Simulation summary

ZrMo<sub>2</sub>(100) on a MgTe(11-20) substrate by r²SCAN+rVV10 → minimum distance across the interface d<sub>min</sub> 2.77 angstrom, dipole-induced potential shift at the interface -0.42 eV